DFT results

HSE06 on r2SCAN+rVV10 geometries run on wurtzite-type AlN with scandium substituted on 41.7% of the cation sites, (0001) film, +1% biaxial strain, one Al28Sc20N48 SQS (remark: this method missed its lab check) finished: calculated band gap (counting any defect levels) = 4.07 eV
r²SCAN run on layered hexagonal (held flat) GaN with B on 4.17% of the cation sites, clamped to the wurtzite phase's (0001) plane at -2% biaxial strain, one quasi-random Ga46B2N48 cell (remark: the same calculation in HSE06 missed its lab check) finished: calculated band gap (counting any defect levels) = 2.42 eV
HSE run on Ge-doped polar orthorhombic Hf0.5Zr0.5O2 (Pca2₁) with Ge on 3.12% of cation sites, fully relaxed, single Zr16Hf15GeO64 SQS (remark: not checked against measurements) finished: calculated band gap (counting any defect levels) = 5.63 eV
HSE run on polar orthorhombic (space group No. 29) Hf0.5Zr0.5O2 with Mg on 3.12% of cation sites, compensating V_O on 1.56% and uncompensated V_O on 3.12% of O sites, fully relaxed, single Zr16Hf15MgO61 SQS (remark: not checked against measurements) finished: calculated band gap (counting any defect levels) = 2.35 eV
DD-PBE0 on r2SCAN+rVV10 geometries run on rutile TiO2/SiO2 (110) superlattice, 1 and 3 cation planes in turn, stress-free, space group Pmm2 (remark: not checked against measurements) finished: calculated band gap = 3.35 eV
HSE06 on r2SCAN+rVV10 geometries run on anatase-type TiO2 with Ti-site co-doping by 2 Ga and 2 Ta per 8 formula units, most stable configuration found, cell and ions fully relaxed, C2/m symmetry (remark: not checked against measurements) finished: calculated band gap = 3.90 eV
HSE06 on r2SCAN+rVV10 geometries run on a bilayer of WSSe (Se-W-S from the bottom) on MoSSe (Se-Mo-S from the bottom) in AbA BaB stacking, sites lettered from the bottom, anions in capitals, strained to a common lattice (remark: not checked against measurements) finished: calculated band gap = 1.06 eV
r²SCAN run on antipolar orthorhombic (Pbca) ZrO2 doped with 18.8 cat.% Sb, charge-compensated by oxygen vacancies on 4.69% of the O sites, fully relaxed, single Zr26Sb6O61 SQS (remark: not checked against measurements; a more distorted form of the stress-free antipolar phase is lower) finished: calculated band gap (counting any defect levels) = 2.36 eV
r²SCAN run on monoclinic (P21/c) Hf0.5Zr0.5O2 with Bi on 12.5% of the cation sites and compensating vacancies on 3.12% of the O sites, stress-free, one quasi-random Hf14Zr14Bi4O62 cell (remark: not checked against measurements) finished: calculated band gap (counting any defect levels) = 2.94 eV
r²SCAN run on ZrO2:Be (3.12 cat%) in the monoclinic P21/c phase with compensating V_O on 1.56% of sites, in-plane lattice fixed to the polar phase's (001) plane at 0% biaxial strain, most stable orientation of this phase, one Zr31BeO63 special quasirandom structure (remark: not checked against measurements) finished: calculated band gap (counting any defect levels) = 4.07 eV
HSE run on P42/nmc HfO2 containing 12.5 cation% La, 6.25 cation% Ti and compensating vacancies on 3.12% of O sites, fully relaxed, single Hf26La4Ti2O62 SQS (remark: not checked against measurements; the tetragonal cell is distorted, and is tetragonal only on average) finished: calculated band gap (counting any defect levels) = 4.94 eV
DD-PBE0 on r2SCAN+rVV10 geometries run on rutile-type TiO2 with 2 substitutional Sc on the Ti sublattice and 1 vacancy on the O sublattice per 8-formula-unit cell, lowest arrangement found, (110) film clamped to the lattice of RuO2, space group Imm2 (remark: not checked against measurements; for one orientation of the dopants) finished: calculated band gap = 4.15 eV